DFT results

[r2SCAN+rVV10] bare diamond(100), with symmetric dimers (2×1), etch step CF4(g) → CF3 (on 1 C) + F (on 1 C) (CF4 breaking its C-F bond), 1.01 nm² cell (remark: r2SCAN+rVV10's magnetism here may be an artefact): scissile F–C bond length in the transition structure = 1.86 Å, lower bound on the magnitude of the TS imaginary frequency = 704 cm^-1